Simulation summary

triclinic In2GaBNP3 in P1, (010) in-plane biaxial strain of -1% | GLLB-SC | calculated bandgap energy: 0.60 eV
tetragonal La2LuAg in I4/mmm | MACE-MPA-0 (machine-learned potential) (remark: without LO-TO splitting) | ω_max(Γ): 102 1/cm
RuO4 in C2/c | DFT-LDA | calculated bandgap energy: 2.32 eV
ZrGeO4 in P4/nbm, +1% biaxial strain in the (001) plane | HSE | calculated bandgap energy: 5.32 eV
tetragonal CaZn in P4/mmm | vdW-DF3-opt2 (remark: doubtful: it includes the strain energy of another functional's geometry) | enthalpy of formation: -0.29 eV/atom
D023 Pd3In, uniaxially strained by +1.5% along [001] | r²SCAN (remark: doubtful: the average over energy may be far from the value at the Fermi level itself, and can even change the other way) | N(E) within ~0.2 eV of E_F: 0.364 states/eV per atom
orthorhombic BaSnO2 in Pmmn | LDA (VWN) | calculated lowest direct band-gap energy E_dir: 1.418 eV
trigonal CaV2O6 (calcium metavanadate) in P-31m | HSE | calculated bandgap energy: 3.13 eV
rhombohedral Ba3Mo2O9 in R-3m | HSE | C33: 148.6 GPa | C44: 41.19 GPa | ν (Hill average): 0.266 | polycrystalline longitudinal sound velocity: 5.149 km/s | speed of sound (shear waves, polycrystal): 2.908 km/s | Θ_D (elastic): 399.0 K
trigonal Sr2ScFe3O9 in P-3m1 | r²SCAN | magnetic moment: 0.78 μ_B/atom
orthorhombic GeH3BrClF in Pnma | r2SCAN+D3(BJ) | enthalpy of formation: -0.47 eV/atom
cubic TaCo4Cu in F-43m, (001) in-plane biaxial strain of +1.5% | EAM (force field) | average volume per atom: 12.5 A^3/atom
MgHgZnS3 in P3m1 | GGA-PBEsol (remark: doubtful) | static dielectric constant ε_0: 11.5
InZrN2 in P4/mmm | r2SCAN+rVV10 | average volume per atom: 12.6 A^3/atom
trigonal Ta2MoSi2C5 in P3m1, P3m1 chemical order, 36% hetero-pairs | GGA-PBEsol | enthalpy of formation: 0.14 eV/atom
NbRu4Al3 in Cmmm, +1.6% biaxial strain in the (100) plane | r²SCAN | average volume per atom: 14.2 A^3/atom
triclinic C3H20Cl2N2O5Pt in P-1, at a pressure of 0.5 GPa | r2SCAN+rVV10 | calculated lowest direct band-gap energy E_dir: 2.345 eV
Pd5Ag in C2/m, +2% biaxial strain in the (001) plane, other dimensions held | r²SCAN (remark: doubtful) | E_strain: 13.58 meV per atom
trigonal Co2Mg3 in P-3m1 | GGA-PBEsol | average volume per atom: 16.8 A^3/atom
Ba2IrZnO6 in Fm-3m | MACE-MPA-0 (machine-learned potential) (remark: without LO-TO splitting) | ω_max(Γ): 657 1/cm
orthorhombic Sc8AsPS4 in Amm2 | MS-B86bl | N(E) within ~0.4 eV of E_F: 0.547 states/eV per atom
orthorhombic SrAuGe2 in Cmcm | r²SCAN | average volume per atom: 23.0 A^3/atom
trigonal RbCrVCl6 in P-31c, (0001) in-plane biaxial strain of +1.5% | r²SCAN | largest atomic spin magnetic moment: 3.124 Bohr magnetons | E_strain: 1.976 meV per atom | average in-plane normal stress (+ tensile, − compressive): 0.804 GPa
trigonal WVSTe3 in P3m1, non-spin-polarized | DFT-LDA | N(E) within ~0.4 eV of E_F: 0.531 states/eV per atom